Relaxed structures from a DFT study of Cl substituting for Mo at the coincidence interface of tetragonal MoSi2(110) with two sheets of graphene

They can include metastable forms and reference structures, such as a clean host or a free molecule. Learned potentials proposed many of the starting structures, and made any amorphous part.

A periodic cell (ClMo26Si54), relaxed in r2SCAN+rVV10:
81
Lattice="9.5909 0 0 0 9.5909 0 4.7955 4.7955 11.7096" pbc="T T T"
Cl 9.595 9.589 0.824
Si 4.8 1.604 1.219
Si 1.722 1.713 1.202
Si 7.879 1.713 1.202
Si 1.612 4.792 1.219
Si 4.8 4.792 1.204
Si 7.989 4.792 1.219
Si 1.721 7.871 1.201
Si 7.88 7.871 1.202
Si 4.801 7.98 1.219
Si 9.596 3.176 2.524
Si 9.596 6.408 2.524
Si 3.185 9.587 2.524
Si 6.416 9.587 2.523
Si 3.225 3.217 2.559
Si 6.376 3.217 2.559
Si 3.225 6.367 2.558
Si 6.376 6.367 2.559
Si 9.596 9.587 2.903
Mo 1.613 1.604 3.84
Mo 4.801 1.599 3.835
Mo 7.989 1.604 3.841
Mo 1.607 4.792 3.834
Mo 4.8 4.792 3.844
Mo 7.994 4.792 3.835
Mo 1.612 7.98 3.841
Mo 4.801 7.985 3.834
Mo 7.988 7.98 3.84
Si 3.207 3.199 5.133
Si 6.394 3.199 5.133
Si 9.596 3.204 5.12
Si 3.207 6.386 5.132
Si 6.394 6.386 5.132
Si 9.596 6.381 5.12
Si 3.212 9.588 5.12
Si 6.389 9.588 5.12
Si 9.596 9.588 5.248
Si 4.801 4.792 6.473
Si 7.998 4.792 6.453
Si 11.194 4.792 6.453
Si 4.801 7.989 6.453
Si 7.985 7.976 6.461
Si 11.207 7.976 6.461
Si 4.801 11.185 6.453
Si 7.985 11.198 6.462
Si 11.207 11.198 6.461
Mo 3.204 3.196 7.745
Mo 6.396 3.196 7.745
Mo 9.596 3.191 7.726
Mo 3.204 6.388 7.745
Mo 6.397 6.388 7.745
Mo 9.596 6.392 7.726
Mo 3.2 9.587 7.726
Mo 6.401 9.587 7.726
Mo 9.596 9.587 7.744
Si 8.005 4.792 9.026
Si 11.187 4.792 9.026
Si 4.8 7.997 9.026
Si 7.983 7.974 9.025
Si 11.209 7.975 9.025
Si 4.801 11.178 9.026
Si 7.983 11.2 9.026
Si 11.209 11.201 9.025
Si 4.8 4.792 9.058
Si 9.596 6.407 10.331
Si 6.417 9.587 10.33
Si 9.596 9.587 10.335
Si 12.776 9.587 10.33
Si 9.596 12.767 10.33
Si 6.365 6.356 10.382
Si 12.826 6.357 10.382
Si 6.366 12.817 10.382
Si 12.827 12.818 10.382
Mo 8.042 4.792 11.629
Mo 11.149 4.792 11.628
Mo 4.801 8.034 11.628
Mo 8.018 8.01 11.627
Mo 11.173 8.01 11.627
Mo 4.801 11.141 11.629
Mo 8.019 11.164 11.627
Mo 11.173 11.165 11.627

A periodic cell (ClMo26Si54), relaxed in r2SCAN+rVV10:
81
Lattice="9.5909 0 0 0 9.5909 0 4.7955 4.7955 11.7096" pbc="T T T"
Cl 9.567 8.636 0.397
Si 1.532 1.491 1.225
Si 4.772 1.526 1.236
Si 8.012 1.491 1.226
Si 1.58 4.675 1.226
Si 4.772 4.652 1.217
Si 7.964 4.676 1.227
Si 4.772 7.886 1.24
Si 1.835 7.817 1.32
Si 7.708 7.817 1.321
Si 3.157 3.078 2.557
Si 6.387 3.078 2.557
Si 9.567 3.11 2.566
Si 3.215 6.228 2.595
Si 6.328 6.228 2.595
Si 9.567 6.278 2.555
Si 3.184 9.539 2.57
Si 6.359 9.54 2.57
Si 9.567 9.612 2.687
Mo 7.97 4.7 3.848
Mo 11.165 4.701 3.848
Mo 1.575 7.892 3.823
Mo 4.772 7.887 3.85
Mo 7.969 7.892 3.823
Mo 4.772 4.683 3.857
Mo 1.591 11.113 3.883
Mo 4.772 11.096 3.857
Mo 7.952 11.113 3.884
Si 3.171 3.098 5.146
Si 6.372 3.098 5.147
Si 9.567 3.113 5.146
Si 3.174 6.297 5.143
Si 6.369 6.297 5.143
Si 9.567 6.297 5.13
Si 3.173 9.488 5.139
Si 6.37 9.488 5.139
Si 9.567 9.49 5.156
Si 4.772 4.691 6.477
Si 7.971 4.697 6.458
Si 11.163 4.697 6.458
Si 4.772 7.891 6.461
Si 7.963 7.885 6.463
Si 11.172 7.885 6.463
Si 4.772 11.081 6.463
Si 7.965 11.085 6.46
Si 11.169 11.085 6.46
Mo 3.175 6.285 7.746
Mo 6.368 6.285 7.746
Mo 9.567 6.295 7.737
Mo 3.171 9.477 7.742
Mo 6.372 9.477 7.741
Mo 9.567 9.476 7.747
Mo 6.381 12.682 7.741
Mo 9.567 12.68 7.739
Mo 12.754 12.682 7.741
Si 4.772 4.686 9.046
Si 7.985 4.718 9.023
Si 11.15 4.718 9.023
Si 4.771 7.882 9.039
Si 7.944 7.863 9.043
Si 11.19 7.863 9.043
Si 4.772 11.089 9.022
Si 7.985 11.056 9.012
Si 11.149 11.056 9.012
Si 6.503 12.646 10.269
Si 12.631 12.645 10.269
Si 9.567 12.672 10.342
Si 6.309 6.224 10.409
Si 12.825 6.225 10.409
Si 9.567 6.308 10.358
Si 9.567 9.447 10.361
Si 6.367 9.48 10.352
Si 12.768 9.48 10.353
Mo 4.772 7.897 11.65
Mo 4.772 11.055 11.599
Mo 8.002 14.288 11.649
Mo 11.132 14.288 11.649
Mo 7.968 7.887 11.652
Mo 11.166 7.887 11.652
Mo 7.979 11.07 11.65
Mo 11.155 11.071 11.65

A periodic cell (C52ClMo23Si48), relaxed in r2SCAN+rVV10 with the first 38 atoms held:
124
Lattice="9.0194 0 0 4.4882 7.8234 0 0.1431 -0.2157 21.3268" pbc="T T T"
C 0.229 -0.022 15.705
C 7.858 0.377 15.692
C 2.656 0.578 15.69
C 1.267 0.98 15.689
C 5.082 1.182 15.696
C 3.694 1.58 15.695
C 7.508 1.781 15.691
C 6.119 2.185 15.692
C 9.935 2.381 15.688
C 8.547 2.784 15.687
C 3.344 2.985 15.715
C 10.973 3.387 15.701
C 5.771 3.59 15.687
C 4.384 3.991 15.701
C 8.198 4.189 15.678
C 6.811 4.592 15.677
C 10.623 4.79 15.678
C 9.237 5.19 15.684
C 4.03 5.392 15.701
C 11.661 5.792 15.689
C 6.461 5.994 15.694
C 5.07 6.396 15.718
C 8.884 6.595 15.711
C 7.495 6.999 15.694
C 11.312 7.197 15.695
C 9.923 7.601 15.713
Si 2.821 0.325 19.046
Si 11.767 5.507 19.044
Si 7.336 0.313 19.058
Si 5.017 1.593 19.059
Si 9.534 1.587 19.059
Mo 2.789 2.919 19.106
Mo 7.305 2.905 19.115
Si 5.071 4.234 19.056
Si 9.578 4.234 19.067
Si 7.263 5.503 19.064
Mo 5.035 6.819 19.105
Mo 9.533 6.828 19.109
Si 2.661 0.516 2.205
Si 7.169 0.515 2.2
Si 4.899 1.812 2.205
Si 9.407 1.813 2.199
Mo 2.649 3.117 2.195
Mo 7.158 3.122 2.206
Si 4.905 4.43 2.199
Si 9.417 4.43 2.21
Si 7.145 5.726 2.201
Si 11.651 5.723 2.209
Mo 4.889 7.031 2.206
Mo 9.399 7.036 2.202
Mo 8.289 1.164 4.442
Si 1.528 2.471 4.429
Si 6.042 2.473 4.448
Si 3.765 3.767 4.429
Mo 6.023 5.075 4.443
Mo 10.539 5.066 4.442
Si 6.005 7.676 4.447
Mo 3.781 1.161 4.458
Si 8.283 3.774 4.469
Si 3.763 6.38 4.47
Si 8.285 6.372 4.453
Si 10.527 7.67 4.452
Si 2.674 0.479 6.713
Si 7.193 0.525 6.717
Si 4.921 1.781 6.712
Si 9.404 1.83 6.667
Mo 2.665 3.087 6.66
Mo 7.168 3.126 6.692
Si 4.888 4.438 6.666
Si 7.12 5.707 6.715
Mo 4.877 7.024 6.692
Mo 9.403 7.025 6.663
Si 9.461 4.433 6.775
Si 11.621 5.684 6.778
Mo 8.389 1.25 8.842
Si 1.656 2.215 8.848
Mo 5.893 5.03 8.84
Mo 3.882 0.982 8.87
Si 3.917 3.527 8.853
Si 8.328 6.208 8.891
Si 10.641 7.547 8.896
Si 6.111 2.379 8.979
Si 8.112 3.78 9.006
Si 12.854 6.525 9
Si 6.048 7.566 8.988
Cl 11.087 4.065 10.051
C 0.226 0.022 12.485
C 4.042 0.223 12.484
C 2.652 0.627 12.489
C 6.468 0.824 12.487
C 5.08 1.227 12.49
C 8.896 1.428 12.486
C 7.505 1.828 12.487
C 2.303 2.031 12.549
C 9.934 2.433 12.548
C 4.728 2.632 12.522
C 7.156 3.232 12.501
C 5.769 3.634 12.504
C 8.195 4.235 12.527
C 5.416 5.037 12.497
C 7.843 5.64 12.502
C 6.455 6.041 12.476
C 8.88 6.641 12.513
C 12.695 6.843 12.516
C 11.306 7.245 12.519
C 6.102 7.446 12.478
C 3.343 3.034 12.593
C 9.581 3.836 12.593
C 2.992 4.439 12.643
C 10.619 4.842 12.648
C 4.026 5.439 12.555
C 10.268 6.24 12.565
Mo 3.921 0.954 21.298
Mo 8.432 0.95 21.3
Si 1.679 2.265 21.261
Si 6.19 2.264 21.265
Si 3.901 3.553 21.261
Si 8.41 3.551 21.265
Mo 6.166 4.864 21.302
Mo 10.677 4.865 21.301
Si 3.922 6.176 21.259
Si 8.431 6.178 21.265
Si 6.144 7.462 21.261
Si 10.653 7.463 21.263

A periodic cell (C52ClMo23Si48), relaxed in r2SCAN+rVV10 with the first 38 atoms held:
124
Lattice="9.0194 0 0 4.4882 7.8234 0 0.1431 -0.2157 21.3268" pbc="T T T"
C 0.229 -0.022 15.705
C 7.858 0.377 15.692
C 2.656 0.578 15.69
C 1.267 0.98 15.689
C 5.082 1.182 15.696
C 3.694 1.58 15.695
C 7.508 1.781 15.691
C 6.119 2.185 15.692
C 9.935 2.381 15.688
C 8.547 2.784 15.687
C 3.344 2.985 15.715
C 10.973 3.387 15.701
C 5.771 3.59 15.687
C 4.384 3.991 15.701
C 8.198 4.189 15.678
C 6.811 4.592 15.677
C 10.623 4.79 15.678
C 9.237 5.19 15.684
C 4.03 5.392 15.701
C 11.661 5.792 15.689
C 6.461 5.994 15.694
C 5.07 6.396 15.718
C 8.884 6.595 15.711
C 7.495 6.999 15.694
C 11.312 7.197 15.695
C 9.923 7.601 15.713
Si 2.821 0.325 19.046
Si 11.767 5.507 19.044
Si 7.336 0.313 19.058
Si 5.017 1.593 19.059
Si 9.534 1.587 19.059
Mo 2.789 2.919 19.106
Mo 7.305 2.905 19.115
Si 5.071 4.234 19.056
Si 9.578 4.234 19.067
Si 7.263 5.503 19.064
Mo 5.035 6.819 19.105
Mo 9.533 6.828 19.109
Si 2.661 0.523 2.21
Si 7.174 0.525 2.211
Si 4.899 1.82 2.204
Si 9.412 1.82 2.203
Mo 2.646 3.125 2.213
Mo 7.155 3.131 2.203
Si 4.904 4.433 2.212
Si 9.415 4.433 2.211
Si 7.144 5.729 2.214
Si 11.653 5.728 2.205
Mo 4.895 7.033 2.206
Mo 9.401 7.038 2.209
Mo 8.288 1.175 4.431
Si 3.77 6.39 4.446
Mo 3.786 1.169 4.457
Si 1.52 2.471 4.489
Si 6.04 2.479 4.45
Si 3.76 3.766 4.463
Si 8.28 3.768 4.458
Mo 6.024 5.076 4.467
Mo 10.532 5.078 4.458
Si 8.292 6.39 4.463
Si 6.01 7.692 4.453
Si 10.523 7.686 4.451
Si 7.209 0.54 6.636
Si 2.693 0.529 6.706
Si 4.931 1.812 6.724
Mo 2.628 3.107 6.718
Mo 7.154 3.132 6.702
Si 4.888 4.446 6.727
Si 9.411 4.422 6.722
Si 7.134 5.745 6.707
Si 11.635 5.732 6.721
Mo 4.888 7.037 6.654
Mo 9.442 7.047 6.716
Si 9.356 1.774 6.832
Mo 5.975 5.188 8.848
Si 1.588 -0.08 8.871
Mo 3.873 1.189 8.856
Mo 10.506 5.033 8.88
Si 3.766 6.242 8.897
Si 1.569 2.418 8.984
Si 5.977 2.691 8.962
Si 3.711 3.744 9.011
Si 8.161 3.777 8.967
Si 8.216 6.352 8.964
Si 10.257 7.477 9.164
Cl 7.778 0.47 9.838
C 0.192 -0.017 12.53
C 4.006 0.183 12.489
C 2.618 0.586 12.484
C 5.046 1.188 12.511
C 8.86 1.387 12.534
C 7.471 1.789 12.549
C 2.268 1.99 12.484
C 9.898 2.39 12.493
C 4.695 2.592 12.499
C 3.307 2.993 12.485
C 7.121 3.192 12.513
C 5.734 3.593 12.498
C 9.546 3.794 12.478
C 8.159 4.195 12.488
C 2.956 4.396 12.477
C 10.585 4.797 12.47
C 5.382 4.997 12.475
C 3.993 5.401 12.49
C 7.809 5.599 12.475
C 6.42 6.001 12.473
C 10.234 6.203 12.496
C 8.845 6.603 12.489
C 12.661 6.802 12.531
C 11.272 7.205 12.543
C 6.068 7.406 12.489
C 6.433 0.786 12.552
Mo 3.921 0.957 21.302
Mo 8.434 0.953 21.302
Si 1.681 2.269 21.263
Si 6.189 2.267 21.267
Si 3.9 3.555 21.266
Si 8.411 3.555 21.269
Mo 6.166 4.867 21.303
Mo 10.677 4.867 21.303
Si 3.923 6.178 21.263
Si 8.432 6.181 21.267
Si 6.146 7.465 21.264
Si 10.653 7.465 21.264

A periodic cell (C52ClMo23Si48), relaxed in r2SCAN+rVV10 with the first 38 atoms held:
124
Lattice="9.0194 0 0 4.4882 7.8234 0 0.1431 -0.2157 21.3268" pbc="T T T"
C 0.229 -0.022 15.705
C 7.858 0.377 15.692
C 2.656 0.578 15.69
C 1.267 0.98 15.689
C 5.082 1.182 15.696
C 3.694 1.58 15.695
C 7.508 1.781 15.691
C 6.119 2.185 15.692
C 9.935 2.381 15.688
C 8.547 2.784 15.687
C 3.344 2.985 15.715
C 10.973 3.387 15.701
C 5.771 3.59 15.687
C 4.384 3.991 15.701
C 8.198 4.189 15.678
C 6.811 4.592 15.677
C 10.623 4.79 15.678
C 9.237 5.19 15.684
C 4.03 5.392 15.701
C 11.661 5.792 15.689
C 6.461 5.994 15.694
C 5.07 6.396 15.718
C 8.884 6.595 15.711
C 7.495 6.999 15.694
C 11.312 7.197 15.695
C 9.923 7.601 15.713
Si 2.821 0.325 19.046
Si 11.767 5.507 19.044
Si 7.336 0.313 19.058
Si 5.017 1.593 19.059
Si 9.534 1.587 19.059
Mo 2.789 2.919 19.106
Mo 7.305 2.905 19.115
Si 5.071 4.234 19.056
Si 9.578 4.234 19.067
Si 7.263 5.503 19.064
Mo 5.035 6.819 19.105
Mo 9.533 6.828 19.109
Si 2.657 0.517 2.204
Si 7.168 0.516 2.213
Si 4.896 1.813 2.21
Si 9.408 1.813 2.211
Mo 2.646 3.122 2.213
Mo 7.156 3.116 2.206
Si 4.899 4.427 2.203
Si 9.415 4.428 2.205
Si 7.136 5.723 2.212
Si 11.652 5.724 2.21
Mo 4.885 7.036 2.202
Mo 9.398 7.032 2.209
Si 8.274 3.77 4.446
Mo 6.017 5.079 4.431
Mo 3.775 1.157 4.456
Mo 8.291 1.16 4.466
Si 1.535 2.472 4.462
Si 6.029 2.473 4.453
Si 3.773 3.771 4.489
Mo 10.536 5.075 4.458
Si 3.773 6.376 4.458
Si 8.277 6.38 4.452
Si 6.005 7.677 4.451
Si 10.512 7.67 4.464
Si 7.105 5.697 6.638
Si 2.647 0.48 6.724
Si 7.159 0.528 6.705
Si 4.873 1.784 6.706
Si 9.404 1.831 6.725
Mo 2.669 3.122 6.716
Mo 7.155 3.119 6.652
Si 9.42 4.443 6.718
Si 11.665 5.718 6.725
Mo 4.884 7.035 6.704
Mo 9.37 6.997 6.717
Si 4.966 4.448 6.829
Mo 8.216 1.264 8.846
Mo 3.711 1.083 8.856
Si 5.946 2.442 8.869
Si 8.407 3.703 8.887
Mo 10.593 5.07 8.881
Si 1.359 0.007 8.966
Si 1.576 2.498 9.013
Si 3.79 3.688 8.978
Si 12.852 6.487 8.985
Si 10.586 7.715 8.957
Si 8.604 6.505 9.184
Cl 6.889 5.13 9.84
C 0.272 0.025 12.505
C 4.087 0.227 12.5
C 2.699 0.628 12.501
C 6.514 0.827 12.475
C 5.126 1.23 12.481
C 8.942 1.428 12.475
C 7.552 1.831 12.474
C 2.349 2.033 12.48
C 9.98 2.433 12.474
C 4.777 2.634 12.489
C 3.388 3.035 12.486
C 7.203 3.236 12.512
C 5.815 3.638 12.518
C 9.628 3.836 12.484
C 8.241 4.239 12.535
C 3.039 4.438 12.482
C 10.668 4.84 12.474
C 5.463 5.042 12.546
C 4.076 5.443 12.507
C 10.316 6.245 12.491
C 8.926 6.644 12.525
C 12.743 6.846 12.497
C 11.354 7.247 12.483
C 6.149 7.447 12.529
C 7.891 5.644 12.573
C 6.5 6.046 12.578
Mo 3.919 0.954 21.302
Mo 8.431 0.951 21.302
Si 1.679 2.266 21.266
Si 6.188 2.263 21.267
Si 3.898 3.552 21.263
Si 8.41 3.551 21.269
Mo 6.165 4.863 21.303
Mo 10.676 4.865 21.303
Si 3.921 6.177 21.264
Si 8.431 6.178 21.266
Si 6.143 7.463 21.264
Si 10.652 7.463 21.265

A periodic cell (C52ClMo23Si48), relaxed in r2SCAN+rVV10 with the first 38 atoms held:
124
Lattice="9.0194 0 0 4.4882 7.8234 0 0.1431 -0.2157 21.3268" pbc="T T T"
C 0.229 -0.022 15.705
C 7.858 0.377 15.692
C 2.656 0.578 15.69
C 1.267 0.98 15.689
C 5.082 1.182 15.696
C 3.694 1.58 15.695
C 7.508 1.781 15.691
C 6.119 2.185 15.692
C 9.935 2.381 15.688
C 8.547 2.784 15.687
C 3.344 2.985 15.715
C 10.973 3.387 15.701
C 5.771 3.59 15.687
C 4.384 3.991 15.701
C 8.198 4.189 15.678
C 6.811 4.592 15.677
C 10.623 4.79 15.678
C 9.237 5.19 15.684
C 4.03 5.392 15.701
C 11.661 5.792 15.689
C 6.461 5.994 15.694
C 5.07 6.396 15.718
C 8.884 6.595 15.711
C 7.495 6.999 15.694
C 11.312 7.197 15.695
C 9.923 7.601 15.713
Si 2.821 0.325 19.046
Si 11.767 5.507 19.044
Si 7.336 0.313 19.058
Si 5.017 1.593 19.059
Si 9.534 1.587 19.059
Mo 2.789 2.919 19.106
Mo 7.305 2.905 19.115
Si 5.071 4.234 19.056
Si 9.578 4.234 19.067
Si 7.263 5.503 19.064
Mo 5.035 6.819 19.105
Mo 9.533 6.828 19.109
Si 2.658 0.53 2.211
Si 7.166 0.526 2.21
Si 4.896 1.825 2.202
Si 9.403 1.823 2.204
Mo 2.64 3.136 2.203
Mo 7.15 3.129 2.213
Si 4.899 4.437 2.211
Si 9.409 4.438 2.212
Si 7.137 5.732 2.206
Si 11.648 5.734 2.213
Mo 4.886 7.042 2.209
Mo 9.398 7.039 2.205
Mo 3.77 1.182 4.431
Si 8.271 6.396 4.446
Mo 8.287 1.176 4.457
Si 1.522 2.486 4.45
Si 6.021 2.478 4.49
Si 3.761 3.774 4.458
Si 8.261 3.773 4.463
Mo 6.013 5.084 4.459
Mo 10.526 5.083 4.466
Si 3.774 6.397 4.463
Si 6.004 7.693 4.45
Si 10.512 7.699 4.453
Si 2.687 0.548 6.634
Si 7.191 0.538 6.707
Si 9.429 1.821 6.726
Mo 2.633 3.14 6.703
Mo 7.128 3.116 6.718
Si 4.89 4.431 6.721
Si 9.386 4.454 6.728
Si 7.112 5.741 6.719
Si 11.633 5.754 6.708
Mo 9.387 7.044 6.652
Mo 4.92 7.058 6.717
Si 4.834 1.781 6.834
Si 6.076 -0.069 8.871
Mo 8.365 1.205 8.86
Mo 5.977 5.045 8.879
Mo 10.475 5.197 8.851
Si 8.263 6.252 8.889
Si 6.061 2.428 8.971
Si 10.468 2.705 8.961
Si 3.637 3.789 8.963
Si 8.202 3.757 9.024
Si 12.707 6.367 8.968
Si 5.723 7.487 9.172
Cl 3.25 0.479 9.828
C 0.265 -0.126 12.504
C 6.506 0.674 12.491
C 5.117 1.075 12.527
C 8.933 1.278 12.486
C 7.544 1.679 12.473
C 2.341 1.879 12.547
C 9.972 2.282 12.498
C 4.767 2.48 12.499
C 3.38 2.882 12.507
C 7.194 3.083 12.473
C 5.806 3.483 12.471
C 9.62 3.685 12.473
C 8.232 4.086 12.471
C 3.029 4.287 12.478
C 10.659 4.689 12.472
C 5.455 4.888 12.458
C 4.066 5.29 12.469
C 7.882 5.492 12.496
C 6.494 5.894 12.492
C 10.308 6.093 12.487
C 8.919 6.495 12.527
C 12.734 6.694 12.479
C 11.346 7.095 12.487
C 6.142 7.298 12.543
C 4.08 0.074 12.582
C 2.69 0.477 12.6
Mo 3.919 0.959 21.301
Mo 8.431 0.955 21.303
Si 1.676 2.271 21.265
Si 6.188 2.269 21.265
Si 3.898 3.559 21.266
Si 8.407 3.555 21.27
Mo 6.163 4.869 21.305
Mo 10.674 4.87 21.301
Si 3.92 6.181 21.263
Si 8.429 6.183 21.267
Si 6.142 7.468 21.262
Si 10.652 7.468 21.266

A periodic cell (C52ClMo23Si48), relaxed in r2SCAN+rVV10 with the first 38 atoms held:
124
Lattice="9.0194 0 0 4.4882 7.8234 0 0.1431 -0.2157 21.3268" pbc="T T T"
C 0.229 -0.022 15.705
C 7.858 0.377 15.692
C 2.656 0.578 15.69
C 1.267 0.98 15.689
C 5.082 1.182 15.696
C 3.694 1.58 15.695
C 7.508 1.781 15.691
C 6.119 2.185 15.692
C 9.935 2.381 15.688
C 8.547 2.784 15.687
C 3.344 2.985 15.715
C 10.973 3.387 15.701
C 5.771 3.59 15.687
C 4.384 3.991 15.701
C 8.198 4.189 15.678
C 6.811 4.592 15.677
C 10.623 4.79 15.678
C 9.237 5.19 15.684
C 4.03 5.392 15.701
C 11.661 5.792 15.689
C 6.461 5.994 15.694
C 5.07 6.396 15.718
C 8.884 6.595 15.711
C 7.495 6.999 15.694
C 11.312 7.197 15.695
C 9.923 7.601 15.713
Si 2.821 0.325 19.046
Si 11.767 5.507 19.044
Si 7.336 0.313 19.058
Si 5.017 1.593 19.059
Si 9.534 1.587 19.059
Mo 2.789 2.919 19.106
Mo 7.305 2.905 19.115
Si 5.071 4.234 19.056
Si 9.578 4.234 19.067
Si 7.263 5.503 19.064
Mo 5.035 6.819 19.105
Mo 9.533 6.828 19.109
Si 2.667 0.52 2.203
Si 7.172 0.519 2.201
Si 4.904 1.817 2.208
Si 9.409 1.815 2.21
Mo 2.651 3.124 2.209
Mo 7.158 3.128 2.201
Si 4.909 4.432 2.213
Si 9.419 4.433 2.204
Si 7.149 5.729 2.211
Si 11.657 5.728 2.209
Mo 4.898 7.031 2.205
Mo 9.407 7.037 2.211
Mo 8.293 1.173 4.429
Si 1.533 2.474 4.449
Si 8.281 3.772 4.449
Si 6.018 7.686 4.443
Mo 3.792 1.168 4.456
Si 6.049 2.47 4.456
Si 3.768 3.763 4.462
Mo 6.036 5.077 4.465
Mo 10.539 5.074 4.456
Si 3.774 6.391 4.452
Si 8.299 6.389 4.461
Si 10.537 7.687 4.487
Si 9.384 1.792 6.634
Si 2.68 0.538 6.714
Si 4.924 1.813 6.716
Mo 2.627 3.095 6.715
Mo 7.163 3.13 6.7
Si 4.906 4.447 6.702
Si 9.414 4.401 6.727
Si 7.152 5.749 6.723
Si 11.641 5.704 6.708
Mo 4.903 7.038 6.65
Mo 9.438 7.039 6.715
Si 7.246 0.543 6.83
Mo 5.963 5.178 8.843
Mo 3.857 1.166 8.87
Mo 10.481 5.007 8.864
Si 12.72 6.364 8.876
Si 6.161 7.617 8.881
Si 6.11 2.58 8.964
Si 3.847 3.813 8.953
Si 8.127 3.931 8.965
Si 8.347 6.418 9.012
Si 10.565 7.615 8.977
Si 1.869 2.603 9.175
Cl 9.193 1.252 9.844
C 3.94 0.183 12.469
C 2.55 0.586 12.502
C 6.369 0.785 12.501
C 4.979 1.187 12.477
C 2.2 1.991 12.528
C 4.628 2.591 12.487
C 3.24 2.993 12.5
C 7.055 3.191 12.519
C 5.668 3.593 12.492
C 9.48 3.792 12.517
C 8.092 4.194 12.506
C 2.891 4.396 12.483
C 10.52 4.797 12.474
C 5.316 4.996 12.477
C 3.928 5.399 12.484
C 7.743 5.598 12.474
C 6.354 6.001 12.475
C 10.169 6.202 12.468
C 8.78 6.602 12.469
C 12.597 6.803 12.507
C 11.207 7.205 12.491
C 6.001 7.406 12.513
C 9.144 -0.017 12.565
C 8.792 1.387 12.605
C 7.407 1.788 12.552
C 9.831 2.392 12.576
Mo 3.923 0.957 21.302
Mo 8.435 0.952 21.302
Si 1.682 2.267 21.264
Si 6.191 2.266 21.267
Si 3.903 3.555 21.264
Si 8.412 3.553 21.268
Mo 6.168 4.866 21.303
Mo 10.679 4.866 21.303
Si 3.925 6.177 21.263
Si 8.434 6.181 21.268
Si 6.147 7.464 21.263
Si 10.654 7.464 21.262

A periodic cell (C52ClMo23Si48), relaxed in r2SCAN+rVV10 with the first 38 atoms held:
124
Lattice="9.0194 0 0 4.4882 7.8234 0 0.1431 -0.2157 21.3268" pbc="T T T"
C 0.229 -0.022 15.705
C 7.858 0.377 15.692
C 2.656 0.578 15.69
C 1.267 0.98 15.689
C 5.082 1.182 15.696
C 3.694 1.58 15.695
C 7.508 1.781 15.691
C 6.119 2.185 15.692
C 9.935 2.381 15.688
C 8.547 2.784 15.687
C 3.344 2.985 15.715
C 10.973 3.387 15.701
C 5.771 3.59 15.687
C 4.384 3.991 15.701
C 8.198 4.189 15.678
C 6.811 4.592 15.677
C 10.623 4.79 15.678
C 9.237 5.19 15.684
C 4.03 5.392 15.701
C 11.661 5.792 15.689
C 6.461 5.994 15.694
C 5.07 6.396 15.718
C 8.884 6.595 15.711
C 7.495 6.999 15.694
C 11.312 7.197 15.695
C 9.923 7.601 15.713
Si 2.821 0.325 19.046
Si 11.767 5.507 19.044
Si 7.336 0.313 19.058
Si 5.017 1.593 19.059
Si 9.534 1.587 19.059
Mo 2.789 2.919 19.106
Mo 7.305 2.905 19.115
Si 5.071 4.234 19.056
Si 9.578 4.234 19.067
Si 7.263 5.503 19.064
Mo 5.035 6.819 19.105
Mo 9.533 6.828 19.109
Si 2.66 0.527 2.201
Si 7.173 0.527 2.207
Si 4.899 1.825 2.199
Si 9.411 1.823 2.206
Mo 2.65 3.133 2.207
Mo 7.161 3.128 2.197
Si 4.909 4.441 2.21
Si 9.417 4.441 2.2
Si 7.143 5.734 2.21
Si 11.657 5.737 2.201
Mo 4.892 7.046 2.204
Mo 9.401 7.043 2.206
Mo 3.782 1.18 4.443
Si 1.535 2.49 4.449
Si 6.04 2.487 4.431
Si 8.278 3.784 4.432
Mo 6.031 5.083 4.444
Mo 10.536 5.092 4.444
Si 10.518 7.693 4.448
Mo 8.293 1.177 4.461
Si 3.776 3.79 4.469
Si 3.778 6.389 4.454
Si 8.275 6.396 4.47
Si 6.019 7.687 4.454
Si 2.688 0.548 6.715
Si 7.187 0.504 6.717
Si 9.432 1.805 6.717
Si 4.901 1.851 6.668
Mo 2.66 3.148 6.69
Mo 7.177 3.109 6.663
Si 9.401 4.458 6.671
Si 11.634 5.729 6.717
Mo 4.897 7.046 6.67
Mo 9.392 7.044 6.69
Si 4.955 4.454 6.773
Si 7.117 5.706 6.77
Mo 3.885 1.275 8.836
Mo 10.411 5.058 8.844
Mo 8.39 1.023 8.88
Si 6.165 2.263 8.866
Si 8.423 3.568 8.867
Si 3.814 6.25 8.899
Si 6.134 7.593 8.896
Si 1.606 2.414 8.988
Si 3.61 3.807 8.992
Si 8.356 6.556 8.997
Si 10.561 7.601 8.985
Cl 6.576 4.187 10.018
C 3.916 0.016 12.492
C 2.528 0.418 12.492
C 6.343 0.618 12.498
C 4.956 1.02 12.503
C 8.771 1.219 12.483
C 7.381 1.623 12.521
C 2.178 1.824 12.487
C 9.81 2.224 12.488
C 4.605 2.425 12.542
C 3.217 2.826 12.514
C 9.456 3.627 12.509
C 2.866 4.229 12.504
C 10.497 4.631 12.484
C 3.905 5.233 12.526
C 10.145 6.035 12.486
C 8.755 6.435 12.509
C 12.572 6.636 12.497
C 11.183 7.038 12.484
C 5.979 7.238 12.51
C 4.591 7.639 12.495
C 7.032 3.022 12.604
C 5.642 3.425 12.61
C 8.071 4.027 12.579
C 5.291 4.831 12.587
C 7.719 5.433 12.561
C 6.33 5.835 12.565
Mo 3.921 0.96 21.299
Mo 8.434 0.956 21.3
Si 1.681 2.272 21.264
Si 6.19 2.269 21.264
Si 3.902 3.559 21.261
Si 8.412 3.557 21.265
Mo 6.167 4.87 21.303
Mo 10.678 4.871 21.3
Si 3.924 6.182 21.262
Si 8.432 6.184 21.264
Si 6.146 7.469 21.262
Si 10.653 7.468 21.263
